Simulation summary

Compound & Space group & Theory & Result \\
\hline
SnZr$_3$H & Pm$\bar{3}$m, no. 221 & DFT-PBE & atomic volume 18.1 Å^3/atom \\
BaCs$_2$F$_4$ & I$\bar{4}$2d, no. 122 & DFT-r2SCAN & total (electronic + ionic) dielectric constant 13.6 \\
Mg$_2$Li$_4$CS$_2$ & P$\bar{3}$m1, no. 164 & r2SCAN+rVV10 & calculated Kane parameter E$_p$ for the transition across the lowest direct bandgap 5.35 eV \\
Ta$_3$Pb$_2$TlO$_{10}$ & Pmm2, no. 25 & DFT-r2SCAN & ρ 9.13 g/cm^3; energy above the convex hull of competing phases 45 meV per atom; atomization energy per atom 6.22 eV atom⁻¹ \\
Sn$_3$Sr & P6$_3$/mmc, no. 194 & DFT-r2SCAN & net magnetization 0.00 μB/atom \\
PtMg$_8$Sr & P4/m, no. 83 & r2SCAN, from the optical spectrum & plasma frequency of the Drude term 5.02 eV \\
Ga$_2$TeSe$_2$ & I4$_1$md, no. 109 & r2SCAN+rVV10 with independent particles and r2SCAN+rVV10's gap & independent-particle electronic dielectric constant 7.23; difference in optical absorption threshold between polarizations 0.01 eV \\
Ga$_8$ZnPt$_6$Ge$_3$ & P$\bar{4}$m2, no. 115 & DFT-r2SCAN & net magnetization 0.00 μB/atom \\